At the HSEsol level, ZrPdNiGa (#216) shows a volume of 14.9 Å³/atom.